With RPBE//rev-vdW-DF2, we obtain for CH₃CH₂CH₂CH* dissociation to CH₃CH₂CH₂C* + H* on the NiAl(110) surface exposing both Al and Ni a forward activation barrier from the adsorbed reactant of 0.31 eV.
With RPBE//rev-vdW-DF2, we obtain for ethylcyclopentadiene dehydrogenation (EtCpH* → EtCp* + H*) on Ru(101̄1) (EtCpH: 1-ethylcyclopentadiene) a forward activation barrier from the adsorbed reactant of 0.02 eV and a transition-state energy relative to the gas-phase reactant of -0.75 eV.
With RPBE//rev-vdW-DF2, we obtain for the elementary step CH₃CHCHCH₂* + * → CH₂CHCHCH₂* + H* on Rh(111) a forward activation barrier from the adsorbed reactant of 0.66 eV.
With RPBE//rev-vdW-DF2, we obtain for the reaction TaNBr* → TaBr* + N* on N-terminated ε-TaN(10-11) (remark: the saddle has no imaginary mode on a rigid slab) a forward activation barrier from the adsorbed reactant of 1.36 eV.
With RPBE//rev-vdW-DF2, we obtain for transfer of one H atom from adsorbed cyclo[CH₂CH₂CH₂CHCH] to the surface, giving cyclo[CH₂CH₂CHCHCH]*, on the silicon-terminated (111) facet of CoSi₂ (remark: the reactant is unbound in this method, so this means little) a forward activation barrier from the adsorbed reactant of 0.78 eV.
Calculations on the reaction MoO2(acac)2* → MoO2(CH3C(O)CC(CH3)O)(acac)* + H* on Mo(110) (acac: acetylacetonate) with rev-vdW-DF2 (remark: this method missed its lab check) yield a forward activation barrier from the adsorbed reactant of 0.59 eV and a transition-state energy relative to the gas-phase reactant of -5.41 eV.
With rev-vdW-DF2, we obtain for the elementary step SiI₂N(C(CH₃)(NCH₃))(CH₃)* → SiI₂* + Me-amd* on CsCl-structured RuSi(110) with mixed Ru/Si termination (Me-amd: N,N'-dimethylacetamidinate) (remark: this method missed its lab check; further bonds break past the saddle) a forward activation barrier from the adsorbed reactant of 0.44 eV.
Calculations on TiBr* dissociation to Ti* + Br* at the N/Ti-terminated TiN(100) surface with RPBE//rev-vdW-DF2 (remark: the top lies below the separated reactants or products) yield a forward activation barrier from the adsorbed reactant of 0.98 eV.
With RPBE//rev-vdW-DF2, we obtain for the reaction Ir(MeCp)(chd)* → Ir(cyclo[C(CH2)CHCHCHCH])(chd)* + H* on Ir(111) precovered with 5.0 O per nm² (1.61 nm² cell, chd: 1,3-cyclohexadiene) (remark: the reactant is unbound in this method, so this means little) a forward activation barrier from the adsorbed reactant of 0.90 eV.
Calculations on the reaction cyclo[CH(SiH2)CHCHCHCH]* → (Cp)* + SiH2* on Ni/Si-terminated NiSi(010) (axes b < a < c) with r²SCAN+rVV10//rev-vdW-DF2 (remark: the same calculation in rev-vdW-DF2 missed its lab check) yield a forward activation barrier from the adsorbed reactant of 0.75 eV.
Calculations on CH₃C(CH)CH₃* → CH₃C(C)CH₃* + H* on the Si-terminated TaSi₂(101̄2) surface with optB88-vdW//rev-vdW-DF2 (remark: the same calculation in rev-vdW-DF2 missed its lab check) yield a forward activation barrier from the adsorbed reactant of 0.98 eV.
Calculations on the reaction CH3CH(C)CH3* → CH3C(C)CH3* + H* on Al-terminated γ-TiAl(110) with rev-vdW-DF2 (remark: this method missed its lab check) yield a forward activation barrier from the adsorbed reactant of 0.87 eV.
Calculations on Si(CH₃)(OC(CH₃)(CHC(CH₃)(O)))* → SiOC(CH₃)(CHC(CH₃)(O))* + CH₃* on Cu(111) with r²SCAN+rVV10//rev-vdW-DF2 (remark: the same calculation in rev-vdW-DF2 missed its lab check) yield a forward activation barrier from the adsorbed reactant of 1.60 eV.
With optB88-vdW//rev-vdW-DF2, we obtain for cleavage of iodine from surface-bound WI₃, with WI₂ and I both staying adsorbed, on tetragonal WSi₂(112) terminated by silicon (remark: the same calculation in rev-vdW-DF2 missed its lab check) a forward activation barrier from the adsorbed reactant of 0.05 eV.
Calculations on bond scission in SiHN(CH₃)₂* yielding SiN(CH₃)₂* + H* on Si-terminated TiSi(210) (axes chosen so that b < c < a) with optB88-vdW//rev-vdW-DF2 (remark: the same calculation in rev-vdW-DF2 missed its lab check) yield a forward activation barrier from the adsorbed reactant of 0.56 eV.
Calculations on the reaction Al(iPr-amd)I* → Al(iPr-amd)* + I* on Al/Co-terminated CoAl(110) (iPr-amd: N,N'-diisopropylacetamidinate) with r²SCAN+rVV10//rev-vdW-DF2 (remark: the same calculation in rev-vdW-DF2 missed its lab check; a bond is so stretched that an adsorbate may be little more than its pieces; the slab's lower magnetic state isn't used) yield a forward activation barrier from the adsorbed reactant of 0.50 eV.